DFT results

| compound | space group | case | functional | remark | result |
|---|---|---|---|---|---|
| BaGeO3 | P63mc | - | PBE | - | electron effective mass 0.36 m_e |
| BiSb3Se3Te3 | - | sheet, uniaxial strain ε_yy = +2%, y in-plane and ⊥ shortest lattice vector | PBEsol | doubtful | electron affinity 4.86 eV |
| HfSi7C8 | P3m1 | - | HSE06 | - | calculated smallest direct gap 2.064 eV |
| LuNi2B2C | I4/mmm, No. 139 | - | CHGNet 0.3.0 (machine-learned potential) | - | volume 10.4 Å³/atom |
| Mo2WSe9 | P-3m1, No. 164 | - | HSE06 | - | calculated band gap 0.00 eV |
| NbMo | Cmmm, No. 65 | - | PBE | - | density of states within about 0.2 eV of the Fermi level 0.648 states/eV per atom; mean Fermi velocity 7.403 10⁵ m/s |
| Ba2ZrTiO6 | P4/mmm, No. 123 | uniaxial ε_[110] = -3%, ε_⊥ = 0 | PBEsol | - | mean distance to the nearest neighbour 2.146 Å; shortest distance from Ti to its first shell of neighbours 1.903 Å; longest distance from Ti to its first shell of neighbours 2.051 Å |
| LiNbS2 | P-3m1, No. 164 | - | PBEsol | - | density of states within about 0.4 eV of the Fermi level 0.330 states/eV per atom; energy relative to the P63/mmc order 287.3 meV/atom |
| Ga7P3Sb4 | R3m | - | PBEsol | - | lattice constant a 4.124 Å; lattice constant c 70.80 Å; density 5.103 g/cm³; mean distance to the nearest neighbour 2.468 Å |
| Pt2S2SeTe | Cm, No. 8 | -2% [010] uniaxial strain | PBE+D3(BJ) | - | volume 19.6 Å³/atom |
| RuMo2 | P-3m1, No. 164 | - | MACE-MPA-0 (machine-learned potential) | - | volume 15.1 Å³/atom |
| GeSb2Te4 | - | sheet | rev-vdW-DF2 | doubtful | ionization potential 5.29 eV |